amorphous SiO2 with 4.1 OH per nm², reaction [C4H7O2]* + MoCl5 → Cl* + [C4H7O2]MoCl4 at a full inhibitor layer of butanoic acid (bound by nPrCOOH + OH* → C4H7O2* + H2O; 3.4 per nm²), 1.45 nm² cell / r2SCAN+rVV10 (remark: an unconfirmed saddle; one patch of a glass that a learned potential made; the slab has a lower form) / QTAIM charge of the reacting Si atom at the transition state: 3.27 e / QTAIM charge of the reacting O atom at the transition state: -1.29 e / QTAIM charge of the reacting Mo atom at the transition state: 2.17 e / QTAIM charge of the reacting Cl atom at the transition state: -0.61 e
β-Si₃N₄(0001) terminated with 6.0 NH₂ and 6.0 NH groups per nm², reaction N-SiH3* + NH2 → N-SiH2* + NH3 (hydrogen abstraction by a radical; following N-H* + SiH3(NiPr2) → N-SiH3* + HNiPr2; the grafted Si is bonded to one NH of the surface), 1.50 nm² cell / r2SCAN+rVV10 (remark: charges from the smooth valence density) / net charge on the reacting Si atom from Bader analysis of the transition state: 2.70 e / net charge on the reacting H atom from Bader analysis of the transition state: -0.54 e / net charge on the reacting N atom from Bader analysis of the transition state: -0.88 e